Within HSE06 on r2SCAN geometries, a Zn atom (neighbours O at 1.90, 1.99 and 2.12 Å; nearest metal In at 2.96 Å; 2.27 Å from the defect) at an O vacancy (charge +1; the missing O was bonded to 1 In and 3 Zn; nearest metals In at 1.9 Å, Zn at 2.3 Å, Zn at 2.3 Å, Zn at 2.5 Å and Ga at 3.8 Å) in low-density a-InGaZnO₄ model with ρ = 5.24 g·cm⁻³ (remark: a learned potential made the glass; this form is never the stable one in HSE06) is found to have a s-projected atomic spin population (PAW sphere) of 0.023 electrons, a p-electron spin moment of the atom within its PAW sphere of 0.016 electrons and a net spin of d character in the atom's projector augmented-wave sphere of 0.011 electrons.